amorphous Hf0.39Zr0.27La0.26Al0.08OxNy (N/(N+O) = 0.42) by DFT (r2SCAN) (remark: a learned potential made the glass) => static dielectric constant 23.781
amorphous Ta0.82Zr0.18O2.41 by r2SCAN+rVV10 (remark: a learned potential made the glass; this method failed its lab check; its conductivities tend to be low) => AF thermal conductivity at 300 K 0.717 W/mK, thermal diffusivity D at T = 300 K 0.318 mm²/s
amorphous TiO2-La2O3 (31.6 mol% La2O3, balance TiO2) by r2SCAN+rVV10 (remark: a learned potential made the glass; this method failed its lab check; its conductivities tend to be low) => thermal conductivity at 600 K from Allen-Feldman theory 0.966 W/mK
amorphous ZrO2-TiO2-HfO2-Y2O3 (29.2 mol% TiO2, 23.8 mol% HfO2 and 8.1 mol% Y2O3, balance ZrO2) by r2SCAN+rVV10 (remark: a learned potential made the glass) => specific heat capacity in the harmonic approximation at 100 K 0.166 J g⁻¹ K⁻¹, specific heat capacity in the harmonic approximation at 150 K 0.259 J g⁻¹ K⁻¹, specific heat capacity in the harmonic approximation at 200 K 0.333 J g⁻¹ K⁻¹, specific heat capacity in the harmonic approximation at 250 K 0.386 J g⁻¹ K⁻¹, specific heat capacity in the harmonic approximation at 300 K 0.426 J g⁻¹ K⁻¹, specific heat capacity in the harmonic approximation at 400 K 0.475 J g⁻¹ K⁻¹